Simulation summary

CdPtSeTe (#123), lattice parameters set to PtGeSeTe values | r2SCAN meta-GGA | average distance from each atom to its closest neighbor 2.761 Å | mean distance between the cadmium site and the 6 closest atoms 2.773 Å
InSrGe (#62), lattice parameters set to SrInSn values | DFT (PBEsol) | average distance from each atom to its closest neighbor 3.062 Å | mean distance between the germanium site and the 9 closest atoms 3.260 Å
AlGaIn2Se6 (#146), +3% strain along [0001], no Poisson relaxation | DFT (PBE) | average distance from each atom to its closest neighbor 2.632 Å | smallest first-neighbour distance of indium 2.724 Å | maximum distance from In to its first-shell neighbors 2.969 Å
NiCoTiSi6 (#107), +4.5% strain along [100], no Poisson relaxation | DFT (PBE) | average distance from each atom to its closest neighbor 2.382 Å | smallest first-neighbour distance of cobalt 2.291 Å | maximum distance from Co to its first-shell neighbors 2.390 Å
VGeGa (#43), lattice parameters set to VGeSi values | DFT (PBEsol) | average distance from each atom to its closest neighbor 2.504 Å | mean distance between the gallium site and the 10 closest atoms 2.622 Å
In2SbAs (P-4m2), +3% uniaxial strain along [001], other dimensions held | DFT (PBE) | average distance from each atom to its closest neighbor 2.789 Å | smallest first-neighbour distance of antimony 2.869 Å | maximum distance from Sb to its first-shell neighbors 2.872 Å
AuNi7 (#225), sheared by +1.5% between the [110] and [001] axes | DFT (PBEsol) | average distance from each atom to its closest neighbor 2.504 Å | smallest first-neighbour distance of nickel 2.504 Å | maximum distance from Ni to its first-shell neighbors 2.531 Å
Re2SeMoO12 (P4mm), on the lattice of Re2WMoO12 | DFT (PBEsol) | average distance from each atom to its closest neighbor 1.798 Å | mean distance between the selenium site and the 6 closest atoms 1.953 Å
spinel In2CdO4, +1.5% strain along [110], no Poisson relaxation | DFT (PBE) | average distance from each atom to its closest neighbor 2.225 Å | smallest first-neighbour distance of cadmium 2.244 Å | maximum distance from Cd to its first-shell neighbors 2.253 Å
CuNiCo2 (#44), sheared by +1.2% between the [100] and [010] axes | DFT (PBEsol) | average distance from each atom to its closest neighbor 2.446 Å | smallest first-neighbour distance of cobalt 2.444 Å | maximum distance from Co to its first-shell neighbors 2.508 Å
Zn5Ag5Sr2 (#183), +1.5% biaxial strain in (0001), no Poisson relaxation | DFT (PBE) | average distance from each atom to its closest neighbor 2.807 Å | smallest first-neighbour distance of strontium 3.363 Å | maximum distance from Sr to its first-shell neighbors 3.695 Å
Re4Se5Te3 (#156), lattice parameters set to W4Se5Te3 values | PBE+D3(BJ) | average distance from each atom to its closest neighbor 2.586 Å | mean distance between the rhenium site and the 6 closest atoms 2.597 Å
VZrHfS6 (#156), lattice parameters set to HfZrVSe6 values | PBE+D3(BJ) | average distance from each atom to its closest neighbor 2.517 Å | mean distance between the sulfur site and the 3 closest atoms 2.517 Å
PtPdSi2 (Pmc21), +1.5% uniaxial strain along [010], other dimensions held | DFT (PBE) | average distance from each atom to its closest neighbor 2.454 Å | smallest first-neighbour distance of silicon 2.432 Å | maximum distance from Si to its first-shell neighbors 2.857 Å
ReHfS3Se (#156), lattice parameters set to MoReS3Se values | PBE+D3(BJ) | average distance from each atom to its closest neighbor 2.453 Å | mean distance between the hafnium site and the 6 closest atoms 2.548 Å
TiZrPb2O6 (#44), sheared by +1.5% between the [001] and [010] axes | r2SCAN meta-GGA | average distance from each atom to its closest neighbor 2.047 Å | smallest first-neighbour distance of oxygen 1.883 Å | maximum distance from O to its first-shell neighbors 2.144 Å
ReRu2Si (Fm-3m), on the lattice of CrRu2Si | DFT (PBEsol) | average distance from each atom to its closest neighbor 2.538 Å | mean distance between the rhenium site and the 8 closest atoms 2.538 Å
GaS, freestanding sheet | DFT (PBE) | average distance from each atom to its closest neighbor 2.375 Å | thickness d from the bottommost to the topmost atom 5.144 Å | cell parameter a 3.662 Å | b-axis lattice constant 21.75 Å | mean distance between the sulfur site and the 3 closest atoms 2.382 Å
Mn2S2Se, freestanding sheet | DFT (PBE) | average distance from each atom to its closest neighbor 2.324 Å | thickness d from the bottommost to the topmost atom 6.269 Å | cell parameter a 3.777 Å | mean distance between the manganese site and the 4 closest atoms 2.326 Å
CaNiSi2O6 (C2/c), +2% uniaxial strain along [001], other dimensions held | DFT (PBE) | average distance from each atom to its closest neighbor 1.749 Å | smallest first-neighbour distance of silicon 1.610 Å | maximum distance from Si to its first-shell neighbors 1.706 Å
Cu8Ag6PtNi (#6), +2.4% biaxial strain in (010), no Poisson relaxation | DFT (PBEsol) | average distance from each atom to its closest neighbor 2.602 Å | smallest first-neighbour distance of platinum 2.597 Å | maximum distance from Pt to its first-shell neighbors 2.845 Å
CoSBr (#59), lattice parameters set to RhSBr values | rev-vdW-DF2 | average distance from each atom to its closest neighbor 2.324 Å | mean distance between the cobalt site and the 6 closest atoms 2.357 Å
W3NbSi8 (#65), +2% strain along [010], no Poisson relaxation | DFT (PBEsol) | average distance from each atom to its closest neighbor 2.628 Å | smallest first-neighbour distance of silicon 2.614 Å | maximum distance from Si to its first-shell neighbors 2.694 Å
Cu2Cd (#139), lattice parameters set to ScCu2 values | r2SCAN meta-GGA | average distance from each atom to its closest neighbor 2.625 Å | mean distance between the cadmium site and the 10 closest atoms 2.739 Å
Zr10SiAsSb6 (#162), +2% strain along [0001], no Poisson relaxation | DFT-LDA | average distance from each atom to its closest neighbor 2.813 Å | smallest first-neighbour distance of zirconium 2.662 Å | maximum distance from Zr to its first-shell neighbors 3.173 Å
HfSrO3 (#194), lattice parameters set to SrTiO3 values | DFT (PBEsol) | average distance from each atom to its closest neighbor 2.071 Å | mean distance between the hafnium site and the 6 closest atoms 1.979 Å
Al2O3 (#148), +1.6% biaxial strain in (0001), no Poisson relaxation | DFT (PBEsol) | average distance from each atom to its closest neighbor 1.883 Å | smallest first-neighbour distance of oxygen 1.867 Å | maximum distance from O to its first-shell neighbors 2.030 Å
Hf2Pt2Se3S5, sheet, +3% biaxial strain in its plane | DFT (PBEsol) | average distance from each atom to its closest neighbor 2.486 Å | thickness d from the bottommost to the topmost atom 3.043 Å | smallest first-neighbour distance of selenium 2.478 Å | maximum distance from Se to its first-shell neighbors 2.688 Å
NiCoFe2 (#123), +1% biaxial strain in (001), no Poisson relaxation | DFT (PBE) | average distance from each atom to its closest neighbor 2.482 Å | smallest first-neighbour distance of cobalt 2.479 Å | maximum distance from Co to its first-shell neighbors 2.920 Å
willemite-II Si3N4, sheared by +2.25% between the [001] and [110] axes | DFT (PBE) | average distance from each atom to its closest neighbor 1.751 Å | smallest first-neighbour distance of nitrogen 1.748 Å | maximum distance from N to its first-shell neighbors 1.764 Å
FeAgF4 (#65), -1.5% strain along [100], no Poisson relaxation | DFT (PBEsol) | average distance from each atom to its closest neighbor 1.998 Å | smallest first-neighbour distance of iron 1.880 Å | maximum distance from Fe to its first-shell neighbors 2.013 Å
AlGaAg2O4 (#187), +1.6% biaxial strain in (10-10), no Poisson relaxation | DFT (PBE) | average distance from each atom to its closest neighbor 2.030 Å | smallest first-neighbour distance of silver 2.157 Å | maximum distance from Ag to its first-shell neighbors 2.163 Å